Calculated properties

compound & space group & functional & remark & magnetic moment [Bohr magnetons per atom] \\
\hline
Y$_{2}$NiGa intermetallic & P2$_{1}$/m & r2SCAN+rVV10 & - & 0.00 \\
ZrNiSb & F-43m & r2SCAN meta-GGA & - & 0.00 \\
KPdSn2 & Cmcm & r2SCAN meta-GGA & - & 0.00 \\
rhombohedral antimony selenide & R-3m & r2SCAN+rVV10 & - & 0.00 \\
calcium nickel oxide (CaNiO$_{3}$) & P6$_{3}$/mmc & r2SCAN+U & - & 0.00 \\
samarium manganese silicide (SmMnSi) & P4/nmm & r2SCAN meta-GGA & 4f moments left out & 0.00 \\
bismuth osmium oxide (Bi$_{6}$OsO$_{12}$) & R-3 & r2SCAN meta-GGA & - & 0.00 \\
chromium osmium gallium carbide (Cr$_{4}$OsGaC$_{2}$) & P-6m2 & GGA-PBEsol & - & 0.00 \\